Q: What does r2SCAN+rVV10 give for H2PoCl6 (C2/c)?
A: The number of 1s electrons per hydrogen atom in filled states is 0.4, the normalized first moment of the occupied H 1s projected density of states about the VBM is -4.53 eV, the number of 6p electrons per polonium atom in filled states is 2.5, the number of 3p electrons per chlorine atom in filled states is 5.4 and the normalized first moment of the occupied Cl 3p projected density of states about the VBM is -1.41 eV.

Task: estimate the r2SCAN+rVV10 result for C9H20O4S2 (P-1).
Answer: number of 3p electrons per sulfur atom in filled states 1.7 and normalized first moment of the occupied S 3p projected density of states about the VBM -5.66 eV

Q: What does r2SCAN give for HgCu2F8 (P4/mcc)?
A: The number of 3d electrons per copper atom in filled states is 8.8, the normalized first moment of the occupied Cu 3d projected density of states about the VBM is -2.21 eV, the number of 5d electrons per mercury atom in filled states is 9.9, the normalized first moment of the occupied Hg 5d projected density of states about the VBM is -3.34 eV, the number of 2p electrons per fluorine atom in filled states is 5.6 and the normalized first moment of the occupied F 2p projected density of states about the VBM is -2.39 eV.

Q: What does r2SCAN give for AuCuSrP (P4/nmm)?
A: The number of 3d electrons per copper atom in filled states is 9.7, the centroid of the occupied Cu 3d PDOS (EF = 0) is -3.09 eV, the number of 5d electrons per gold atom in filled states is 9.8, the centroid of the occupied Au 5d PDOS (EF = 0) is -4.31 eV, the number of 3p electrons per phosphorus atom in filled states is 4.5 and the centroid of the occupied P 3p PDOS (EF = 0) is -2.94 eV.

Task: estimate the r2SCAN+rVV10 result for BaLa5S6 (C2/m).
Answer: number of 5p electrons per barium atom in filled states 5.9, centroid of the occupied Ba 5p PDOS (EF = 0) -13.79 eV, number of 5d electrons per lanthanum atom in filled states 2.1, number of 4f electrons per lanthanum atom in filled states 0.2, centroid of the occupied La 4f PDOS (EF = 0) -2.59 eV and number of 3p electrons per sulfur atom in filled states 4.6

Q: What does r2SCAN+rVV10 give for Y2SrSe3 (Immm)?
A: The number of 4d electrons per yttrium atom in filled states is 2.2, the number of 4p electrons per selenium atom in filled states is 4.8 and the centroid of the occupied Se 4p PDOS (EF = 0) is -4.92 eV.

Task: estimate the r2SCAN result for Cu3Ga4 (C2/m).
Answer: number of 3d electrons per copper atom in filled states 9.7, centroid of the occupied Cu 3d PDOS (EF = 0) -3.77 eV, number of 4s electrons per gallium atom in filled states 1.2, centroid of the occupied Ga 4s PDOS (EF = 0) -6.24 eV, number of 4p electrons per gallium atom in filled states 2.2 and centroid of the occupied Ga 4p PDOS (EF = 0) -3.77 eV

Q: What does r2SCAN+rVV10 give for NpO2(SeO3) (P21/m)?
A: The number of 6d electrons per neptunium atom in filled states is 1.6, the normalized first moment of the occupied Np 6d projected density of states about the VBM is -4.01 eV, the number of 5f electrons per neptunium atom in filled states is 3.7, the normalized first moment of the occupied Np 5f projected density of states about the VBM is -1.88 eV, the number of 4p electrons per selenium atom in filled states is 2.0 and the normalized first moment of the occupied Se 4p projected density of states about the VBM is -5.27 eV.

Task: estimate the r2SCAN result for Bi2FeHf3Sc3 (P-62m).
Answer: number of 3d electrons per scandium atom in filled states 1.8, centroid of the occupied Sc 3d PDOS (EF = 0) -1.54 eV, number of 5d electrons per hafnium atom in filled states 3.1, centroid of the occupied Hf 5d PDOS (EF = 0) -1.74 eV, number of 3d electrons per iron atom in filled states 6.7 and centroid of the occupied Fe 3d PDOS (EF = 0) -2.54 eV

Q: What does r2SCAN+U+rVV10 give for C4H16Cl2CuN4O8 (P-1)?
A: The number of 2p electrons per nitrogen atom in filled states is 4.1, the normalized first moment of the occupied N 2p projected density of states about the VBM is -5.67 eV, the number of 1s electrons per hydrogen atom in filled states is 0.6, the normalized first moment of the occupied H 1s projected density of states about the VBM is -6.09 eV, the number of 3d electrons per copper atom in filled states is 9.3 and the normalized first moment of the occupied Cu 3d projected density of states about the VBM is -3.36 eV.

Q: What does r2SCAN give for In2PtY8 (C2/m)?
A: The number of 4d electrons per yttrium atom in filled states is 2.0, the centroid of the occupied Y 4d PDOS (EF = 0) is -1.40 eV, the number of 5d electrons per platinum atom in filled states is 8.9, the centroid of the occupied Pt 5d PDOS (EF = 0) is -3.87 eV, the number of 5s electrons per indium atom in filled states is 1.2 and the centroid of the occupied In 5s PDOS (EF = 0) is -5.81 eV.

Q: What does r2SCAN give for AgCuSnSe4 (Imma)?
A: The number of 5p electrons per tin atom in filled states is 2.1, the number of 4p electrons per selenium atom in filled states is 4.6 and the centroid of the occupied Se 4p PDOS (EF = 0) is -2.88 eV.

Q: What does r2SCAN+rVV10 give for Bi6Au2PdNi (P21/c)?
A: The number of 6s electrons per bismuth atom in filled states is 1.9, the centroid of the occupied Bi 6s PDOS (EF = 0) is -11.00 eV, the number of 6p electrons per bismuth atom in filled states is 3.2 and the centroid of the occupied Bi 6p PDOS (EF = 0) is -3.16 eV.

Task: estimate the r2SCAN+rVV10 result for Mo3KTe3 (P63/m).
Answer: number of 5p electrons per tellurium atom in filled states 4.5 and centroid of the occupied Te 5p PDOS (EF = 0) -3.54 eV

Q: What does r2SCAN+rVV10 give for C16H14CdO7 (P-1)?
A: The number of 4d electrons per cadmium atom in filled states is 10, the normalized first moment of the occupied Cd 4d projected density of states about the VBM is -7.46 eV, the number of 1s electrons per hydrogen atom in filled states is 0.6, the normalized first moment of the occupied H 1s projected density of states about the VBM is -6.49 eV, the number of 2p electrons per carbon atom in filled states is 2.6 and the normalized first moment of the occupied C 2p projected density of states about the VBM is -5.56 eV.

Q: What does r2SCAN+rVV10 give for Tl3GeF7 (Cm)?
A: The number of 6s electrons per thallium atom in filled states is 1.8, the normalized first moment of the occupied Tl 6s projected density of states about the VBM is -2.18 eV, the number of 6p electrons per thallium atom in filled states is 0.5, the normalized first moment of the occupied Tl 6p projected density of states about the VBM is -3.06 eV, the number of 4s electrons per germanium atom in filled states is 0.5 and the normalized first moment of the occupied Ge 4s projected density of states about the VBM is -8.42 eV.

Q: What does r2SCAN give for BiInAu2 (Pmmn)?
A: The number of 6s electrons per bismuth atom in filled states is 1.9, the centroid of the occupied Bi 6s PDOS (EF = 0) is -10.98 eV, the number of 6p electrons per bismuth atom in filled states is 3.2 and the centroid of the occupied Bi 6p PDOS (EF = 0) is -3.11 eV.

Q: What does r2SCAN give for Ni5CaAs3 (Cmcm)?
A: The number of 3d electrons per nickel atom in filled states is 8.9, the centroid of the occupied Ni 3d PDOS (EF = 0) is -2.19 eV, the number of 4s electrons per arsenic atom in filled states is 1.7, the centroid of the occupied As 4s PDOS (EF = 0) is -12.45 eV, the number of 4p electrons per arsenic atom in filled states is 4.0 and the centroid of the occupied As 4p PDOS (EF = 0) is -4.80 eV.

Task: estimate the r2SCAN result for PaBa3Li2O6 (P-3m1).
Answer: number of 2p electrons per oxygen atom in filled states 5.0 and centroid of the occupied O 2p PDOS (EF = 0) -4.30 eV

Q: What does r2SCAN+U give for K3NpP2O8 (P21/m)?
A: The number of 3p electrons per phosphorus atom in filled states is 1.0, the normalized first moment of the occupied P 3p projected density of states about the VBM is -7.12 eV, the number of 2p electrons per oxygen atom in filled states is 5.0 and the normalized first moment of the occupied O 2p projected density of states about the VBM is -4.78 eV.

Task: estimate the r2SCAN+rVV10 result for PdSiTe3 (C2/m).
Answer: number of 4d electrons per palladium atom in filled states 9.3, normalized first moment of the occupied Pd 4d projected density of states about the VBM -2.63 eV, number of 3p electrons per silicon atom in filled states 2.5, number of 5s electrons per tellurium atom in filled states 1.8, normalized first moment of the occupied Te 5s projected density of states about the VBM -11.20 eV and number of 5p electrons per tellurium atom in filled states 4.2

Task: estimate the r2SCAN+rVV10 result for K2YPaSe4 (P2/m).
Answer: number of 4p electrons per selenium atom in filled states 4.8 and centroid of the occupied Se 4p PDOS (EF = 0) -3.89 eV

Q: What does r2SCAN give for CsAg2Hg2F7 (I4/mmm)?
A: The number of 5p electrons per cesium atom in filled states is 6.0, the centroid of the occupied Cs 5p PDOS (EF = 0) is -7.14 eV, the number of 4d electrons per silver atom in filled states is 9.9, the centroid of the occupied Ag 4d PDOS (EF = 0) is -1.41 eV, the number of 5d electrons per mercury atom in filled states is 9.9 and the centroid of the occupied Hg 5d PDOS (EF = 0) is -5.51 eV.

Task: estimate the r2SCAN result for Pt5Fe4 (I4/mmm).
Answer: number of 3d electrons per iron atom in filled states 6.5, centroid of the occupied Fe 3d PDOS (EF = 0) -3.63 eV, number of 5d electrons per platinum atom in filled states 9.0 and centroid of the occupied Pt 5d PDOS (EF = 0) -3.80 eV

Task: estimate the r2SCAN+rVV10 result for C4H10Cl2FeN2 (C2/c).
Answer: number of 2p electrons per nitrogen atom in filled states 3.3, normalized first moment of the occupied N 2p projected density of states about the VBM -6.42 eV, number of 1s electrons per hydrogen atom in filled states 0.5, normalized first moment of the occupied H 1s projected density of states about the VBM -6.64 eV, number of 3d electrons per iron atom in filled states 6.3 and normalized first moment of the occupied Fe 3d projected density of states about the VBM -3.16 eV

Task: estimate the r2SCAN+rVV10 result for SnZnSb2 (P-4m2).
Answer: number of 3d electrons per zinc atom in filled states 10, centroid of the occupied Zn 3d PDOS (EF = 0) -7.35 eV, number of 5s electrons per tin atom in filled states 1.4, centroid of the occupied Sn 5s PDOS (EF = 0) -8.11 eV, number of 5p electrons per tin atom in filled states 2.4 and number of 5s electrons per antimony atom in filled states 1.7

Task: estimate the r2SCAN result for SnCuLaSe2S (Cmcm).
Answer: number of 5d electrons per lanthanum atom in filled states 1.9, number of 4f electrons per lanthanum atom in filled states 0.2, normalized first moment of the occupied La 4f projected density of states about the VBM -1.56 eV, number of 3d electrons per copper atom in filled states 9.7, normalized first moment of the occupied Cu 3d projected density of states about the VBM -1.91 eV and number of 5s electrons per tin atom in filled states 1.9

Q: What does r2SCAN+U give for MnZnMg2O4 (I-42m)?
A: The number of 3d electrons per zinc atom in filled states is 9.9, the normalized first moment of the occupied Zn 3d projected density of states about the VBM is -5.08 eV, the number of 3d electrons per manganese atom in filled states is 5.2, the normalized first moment of the occupied Mn 3d projected density of states about the VBM is -2.12 eV, the number of 2p electrons per oxygen atom in filled states is 5.4 and the normalized first moment of the occupied O 2p projected density of states about the VBM is -3.09 eV.

Q: What does r2SCAN give for Ni5Co2Mn (Fmm2)?
A: The number of 3d electrons per manganese atom in filled states is 5.7, the centroid of the occupied Mn 3d PDOS (EF = 0) is -2.70 eV, the number of 3d electrons per cobalt atom in filled states is 7.7, the centroid of the occupied Co 3d PDOS (EF = 0) is -2.93 eV, the number of 3d electrons per nickel atom in filled states is 8.8 and the centroid of the occupied Ni 3d PDOS (EF = 0) is -2.42 eV.

Q: What does r2SCAN give for InSc4SiN2 (P-6m2)?
A: The number of 3p electrons per silicon atom in filled states is 3.0, the centroid of the occupied Si 3p PDOS (EF = 0) is -2.49 eV, the number of 2p electrons per nitrogen atom in filled states is 4.2 and the centroid of the occupied N 2p PDOS (EF = 0) is -4.16 eV.

Task: estimate the r2SCAN result for AlMn5Cr4 (P4/mmm).
Answer: number of 3d electrons per chromium atom in filled states 5.1, centroid of the occupied Cr 3d PDOS (EF = 0) -2.75 eV, number of 3d electrons per manganese atom in filled states 5.5, centroid of the occupied Mn 3d PDOS (EF = 0) -3.60 eV, number of 3p electrons per aluminum atom in filled states 2.7 and centroid of the occupied Al 3p PDOS (EF = 0) -3.80 eV

Q: What does r2SCAN+rVV10 give for (NH4)2Nd2(CO3)(C2O4)3·2H2O (P-1)?
A: The number of 2p electrons per carbon atom in filled states is 1.8, the normalized first moment of the occupied C 2p projected density of states about the VBM is -6.34 eV, the number of 2p electrons per oxygen atom in filled states is 4.7 and the normalized first moment of the occupied O 2p projected density of states about the VBM is -3.33 eV.